{"compound": "monoclinic Ba-Pd-Pt compound Ba8Pd3Pt2", "space_group": "C2/m, no. 12", "method": "DFT-r2SCAN", "elastic stiffness C44 [GPa]": 7.4, "elastic stiffness C55 [GPa]": 8.2, "elastic stiffness C66 [GPa]": 10.8, "elastic stiffness C15 [GPa]": -0.5, "elastic stiffness C25 [GPa]": 1.0, "elastic stiffness C35 [GPa]": 1.0}
{"compound": "monoclinic Zr-Co-Ni compound Zr8Co2Ni", "space_group": "C2/m, no. 12", "method": "DFT-r2SCAN", "elastic stiffness C11 [GPa]": 146, "elastic stiffness C12 [GPa]": 94.6, "elastic stiffness C13 [GPa]": 81.0, "elastic stiffness C22 [GPa]": 155, "elastic stiffness C23 [GPa]": 89.3, "elastic stiffness C33 [GPa]": 157}
{"compound": "triclinic C12H11ClN4O", "space_group": "P-1, no. 2", "method": "r2SCAN+rVV10", "elastic stiffness C45 [GPa]": 4.2, "elastic stiffness C46 [GPa]": -0.5, "elastic stiffness C56 [GPa]": -4.5}
{"compound": "antifluorite dilithium selenide", "space_group": "Fm-3m, no. 225", "method": "DFT-r2SCAN", "elastic stiffness C11 [GPa]": 70.6, "elastic stiffness C12 [GPa]": 17.7, "elastic stiffness C44 [GPa]": 30.0}
{"compound": "monoclinic strontium calcium aluminum antimonide (Sr2CaAl2Sb4)", "space_group": "C2/m, no. 12", "method": "r2SCAN+rVV10", "elastic stiffness C44 [GPa]": 17.8, "elastic stiffness C55 [GPa]": 18.2, "elastic stiffness C66 [GPa]": 20.0, "elastic stiffness C15 [GPa]": 1.0, "elastic stiffness C25 [GPa]": -4.0, "elastic stiffness C35 [GPa]": 1.5}
{"compound": "trigonal hafnium tantalum nitride (HfTaN)", "space_group": "P3m1, no. 156", "method": "DFT-r2SCAN", "elastic stiffness C11 [GPa]": 438, "elastic stiffness C12 [GPa]": 153, "elastic stiffness C13 [GPa]": 137, "elastic stiffness C33 [GPa]": 472, "elastic stiffness C44 [GPa]": 136, "elastic stiffness C14 [GPa]": -46.6}
{"compound": "CaNi2Al8", "space_group": "Pbam", "method": "DFT-r2SCAN", "elastic stiffness C44 [GPa]": 70.1, "elastic stiffness C55 [GPa]": 68.6, "elastic stiffness C66 [GPa]": 61.0}
{"compound": "ScTe5", "space_group": "Cmcm", "method": "r2SCAN+rVV10", "elastic stiffness C44 [GPa]": 3.5, "elastic stiffness C55 [GPa]": 21.1, "elastic stiffness C66 [GPa]": 6.0}
{"compound": "tetragonal GaGeS16V8", "space_group": "P-4m2, no. 115", "method": "DFT-r2SCAN", "elastic stiffness C11 [GPa]": 138, "elastic stiffness C12 [GPa]": 30.4, "elastic stiffness C13 [GPa]": 45.6, "elastic stiffness C33 [GPa]": 127, "elastic stiffness C44 [GPa]": 54.3, "elastic stiffness C66 [GPa]": 40.4}
{"compound": "triclinic thallium niobium sulfide (Tl4Nb2S11)", "space_group": "P-1, no. 2", "method": "r2SCAN+rVV10", "elastic stiffness C24 [GPa]": 1.2, "elastic stiffness C25 [GPa]": 2.5, "elastic stiffness C26 [GPa]": -3.9, "elastic stiffness C34 [GPa]": 1.6, "elastic stiffness C35 [GPa]": -4.7, "elastic stiffness C36 [GPa]": 1.4}
{"compound": "tetragonal Ni-Ir-Zn compound NiIr2Zn4", "space_group": "I4/mmm, no. 139", "method": "DFT-r2SCAN", "elastic stiffness C11 [GPa]": 216, "elastic stiffness C12 [GPa]": 142, "elastic stiffness C13 [GPa]": 144, "elastic stiffness C33 [GPa]": 273, "elastic stiffness C44 [GPa]": 111, "elastic stiffness C66 [GPa]": 115}
{"compound": "tetragonal AsCGeSc4", "space_group": "I4mm, no. 107", "method": "DFT-r2SCAN", "elastic stiffness C11 [GPa]": 220, "elastic stiffness C12 [GPa]": 25.9, "elastic stiffness C13 [GPa]": 42.2, "elastic stiffness C33 [GPa]": 219, "elastic stiffness C44 [GPa]": 45.0, "elastic stiffness C66 [GPa]": 58.1}
{"compound": "K2Ru(SO4)2·6H2O", "space_group": "P21/c", "method": "DFT-r2SCAN", "elastic stiffness C44 [GPa]": 10.6, "elastic stiffness C55 [GPa]": 13.9, "elastic stiffness C66 [GPa]": 9.5, "elastic stiffness C15 [GPa]": -5.3, "elastic stiffness C25 [GPa]": 1.1, "elastic stiffness C35 [GPa]": 0.2}
{"compound": "orthorhombic Mg-Ag-Al compound Mg6Ag5Al", "space_group": "Immm, no. 71", "method": "DFT-r2SCAN", "elastic stiffness C44 [GPa]": 59.1, "elastic stiffness C55 [GPa]": 12.5, "elastic stiffness C66 [GPa]": 61.7}
{"compound": "La2RuRh3Sb4", "space_group": "P-4m2", "method": "DFT-r2SCAN", "elastic stiffness C11 [GPa]": 180, "elastic stiffness C12 [GPa]": 88.0, "elastic stiffness C13 [GPa]": 105, "elastic stiffness C33 [GPa]": 180, "elastic stiffness C44 [GPa]": 52.1, "elastic stiffness C66 [GPa]": 51.0}
{"compound": "orthorhombic CP2Sc4", "space_group": "Pbam, no. 55", "method": "DFT-r2SCAN", "elastic stiffness C11 [GPa]": 199, "elastic stiffness C12 [GPa]": 65.9, "elastic stiffness C13 [GPa]": 67.8, "elastic stiffness C22 [GPa]": 178, "elastic stiffness C23 [GPa]": 60.5, "elastic stiffness C33 [GPa]": 188}
{"compound": "Ba4Pb2Zn4B14O31", "space_group": "P1", "method": "DFT-r2SCAN", "elastic stiffness C24 [GPa]": 11.6, "elastic stiffness C25 [GPa]": 0.9, "elastic stiffness C26 [GPa]": -6.3, "elastic stiffness C34 [GPa]": -0.2, "elastic stiffness C35 [GPa]": 6.7, "elastic stiffness C36 [GPa]": 5.5}
{"compound": "Fe2CrTi3(PO4)6", "space_group": "P1", "method": "r2SCAN+U", "elastic stiffness C24 [GPa]": -9.7, "elastic stiffness C25 [GPa]": -7.0, "elastic stiffness C26 [GPa]": -22.1, "elastic stiffness C34 [GPa]": -10.0, "elastic stiffness C35 [GPa]": -16.3, "elastic stiffness C36 [GPa]": -4.7}
{"compound": "orthorhombic cerium iridium antimonide (CeIrSb)", "space_group": "Pnma, no. 62", "method": "DFT-r2SCAN", "elastic stiffness C11 [GPa]": 151, "elastic stiffness C12 [GPa]": 61.8, "elastic stiffness C13 [GPa]": 76.1, "elastic stiffness C22 [GPa]": 191, "elastic stiffness C23 [GPa]": 121, "elastic stiffness C33 [GPa]": 191}
{"compound": "tetragonal calcium palladium antimonide (CaPd2Sb2)", "space_group": "P4/nmm, no. 129", "method": "DFT-r2SCAN", "elastic stiffness C11 [GPa]": 100, "elastic stiffness C12 [GPa]": 70.2, "elastic stiffness C13 [GPa]": 80.9, "elastic stiffness C33 [GPa]": 124, "elastic stiffness C44 [GPa]": 8.2, "elastic stiffness C66 [GPa]": 19.3}
{"compound": "triclinic calcium zinc vanadium oxide (CaZn3V4O12)", "space_group": "P-1, no. 2", "method": "r2SCAN+U", "elastic stiffness C44 [GPa]": 109, "elastic stiffness C55 [GPa]": 96.8, "elastic stiffness C66 [GPa]": 122, "elastic stiffness C14 [GPa]": -3.8, "elastic stiffness C15 [GPa]": 4.4, "elastic stiffness C16 [GPa]": -4.3}
{"compound": "RhIr", "space_group": "R-3m", "method": "DFT-r2SCAN", "elastic stiffness C11 [GPa]": 629, "elastic stiffness C12 [GPa]": 202, "elastic stiffness C13 [GPa]": 172, "elastic stiffness C33 [GPa]": 648, "elastic stiffness C44 [GPa]": 185, "elastic stiffness C14 [GPa]": -39.5}
{"compound": "hexagonal palladium aluminum oxide (PdAlO2)", "space_group": "P63/mmc, no. 194", "method": "DFT-r2SCAN", "elastic stiffness C11 [GPa]": 358, "elastic stiffness C12 [GPa]": 112, "elastic stiffness C13 [GPa]": 79.0, "elastic stiffness C33 [GPa]": 657, "elastic stiffness C44 [GPa]": 55.2}
{"compound": "Ni3Ti3Te2O16", "space_group": "Cm", "method": "r2SCAN+U", "elastic stiffness C44 [GPa]": 44.6, "elastic stiffness C55 [GPa]": 53.9, "elastic stiffness C66 [GPa]": 64.4, "elastic stiffness C15 [GPa]": 15.8, "elastic stiffness C25 [GPa]": 7.4, "elastic stiffness C35 [GPa]": 14.8}